DFT results

- ordered Sn₀.₇₅Ge₀.₂₅S₀.₅Se₁.₅ [P3m1], -2.4% uniaxial strain along [1-100]: HSE12 calculated band gap 0.6 eV